| formula | method | remark | thermodynamic threshold energy at 0 K [eV] |
|---|---|---|---|
| gas-phase DEA reaction MnOF₂ + e⁻ → MnF₂⁻ + O | ωB97M-V//ωB97X-D3(BJ) | not checked against measurements; unsure, as CCSD(T) disagrees | 1.21 |
| gas-phase DEA reaction YCl₂Br + e⁻ → YClBr⁻ + Cl | B2GP-PLYP-D3(BJ)//ωB97X-D3(BJ) | not checked against measurements | 3.65 |